Zn3SnSe2Te2 in #38
functional: PET-OMAD-S (machine-learned potential)
remark: without LO-TO splitting
maximum zone-center phonon frequency (no LO-TO splitting): 220 cm-1

Zn4MgS3Se2 in #160, +3.6% strain along the [1-100] axis, no transverse cell relaxation
functional: r²SCAN
remark: without LO-TO splitting
maximum zone-center phonon frequency (no LO-TO splitting): 370 cm-1

PbSe2 in #205
functional: PBEsol
remark: without LO-TO splitting
maximum zone-center phonon frequency (no LO-TO splitting): 265 cm-1

Zr3C2 in P-3m1
functional: rev-vdW-DF2
remark: without LO-TO splitting
maximum zone-center phonon frequency (no LO-TO splitting): 565 cm-1